DFT results

Compound	System	Theory	Remark	Result
Pca2₁ HfO2 with 12.5% Yb on cation sites, compensated by vacancies on 3.12% of O sites	stress-free, one quasi-random Hf28Yb4O62 cell, uniform polarization reversal with oxygen crossing the cation planes, through Pbcm	DFT (PBEsol)	not checked against measurements	energy barrier for polarization reversal 177.9 meV per formula unit; energy of the switched state referenced to the as-built state, dopants staying on the same sites 16.7 meV per formula unit; ½ΔP on switching, c-axis component 69.8 μC/cm²
SiO2 (amorphous, 4.1 surface F per nm²)	reaction F* + aniline → NHPh* + HF, 1.45 nm² cell	optB88-vdW//r2SCAN+rVV10	not checked against measurements; one patch of a glass that a learned potential made; the slab has a lower form	reaction energy before product desorption, relative to the separated reactants 0.29 eV; ΔE_rxn (separated reactants → separated products) 0.66 eV; net reaction energy with reactants and products at infinite separation and the surface annealed 0.45 eV; desorption energy of the gaseous by-product 0.37 eV
lutetium-doped wurtzite Al0.75Sc0.25N (8.33% of cation sites)	stress-free, one quasi-random Al32Sc12Lu4N48 cell	DFT-LDA	-	basal-plane static dielectric constant at fixed strain 9.80; static relative permittivity εr along c at constant strain 13.65
Al(N(CH3)2)(acac) adsorbed on Al/Sc-terminated Al3Sc(111)	acac: acetylacetonate	rev-vdW-DF2	-	shortest Al-Al bond length at the adsorbate/surface interface 2.56 Å; minimum adsorbate–surface Al–Sc distance 2.96 Å; minimum adsorbate–surface N–Sc distance 2.42 Å; maximum C–C bond distance in the adsorbate 1.50 Å; length of the Al–O bond in the adsorbed state 1.83 Å; length of the C–O bond in the adsorbed state 1.31 Å